DFT results

At the HSEsol level, Cu₂₄Ta₇PSe₃₂ [P4̄3m] shows an E_form of -0.58 eV/atom.

At the r2SCANh level, CaMg₂Sb₂ [P3̄m1] shows a net spin moment of 0.00 μ_B/atom.